[r2SCAN+U] rubidium sodium molybdenum fluoride Rb2NaMoF6 (No. 225), (111) slab, top layer half a layer of Na, then RbF3: occupied surface-state level above the bulk VBM = 0.25 eV, isotropic surface stress f (tensile positive) = -0.2 N/m
[DFT-r2SCAN] GeO2 (P42/mnm), Zr migration by the interstitial mechanism, rutile, charge +4 (remark: In r2SCAN a form with the displaced host atom further from the guest, or the host further rearranged, lies up to 0.6 eV below the lowest compact form): 3D migration barrier = 1.96 eV
[DFT-HSE06] diamond cubic Si (Fd-3m), As on Si's site next to C on Si's site: pair binding energy for p-type limit, EF = Ev (positive means attraction) = -0.57 eV, pair binding energy for EF = Ev + Eg/2 (positive means attraction) = -0.57 eV, pair binding energy for n-type limit, EF = Ec (positive means attraction) = 0.15 eV, pair binding energy for neutral defects (positive means attraction) = -0.08 eV
[r2SCAN+rVV10] Ag2HgSiSe4 (001) (No. 121), top layer half a layer of Ag, then 2 Se: specific surface energy = 0.34 J m⁻²
[r2SCAN+rVV10] WSe1.5Te0.5 (No. 194), random substitutional alloy: atomic volume = 22.1 Å³ per atom
[r2SCAN+U] Mg3NiO4 (Pm-3m), (100) surface, ending in MgNiO2 over Mg2O2 and, on the other side, ending in Mg2O2 over MgNiO2: surface energy γ̄ (mean of top and bottom surfaces) = 1.12 J m⁻², occupied surface-state level above the bulk VBM = 0.26 eV, bulk CBM minus lowest unoccupied surface-state energy = 0.42 eV, mean tensile surface stress averaged over in-plane directions = 3.3 N/m
[DFT-HSE06] rubidium gold oxide Rb7Au5O2 (No. 71), (001) slab, top layer Au, then 2 Rb, from the bulk band edges: IP = 3.93 eV
[DFT-HSE06] β-Ba2TiO4, point defect Al_Ti: (0/-) acceptor level above the valence band = 1.25 eV, (0/-) acceptor level below the conduction band = 4.51 eV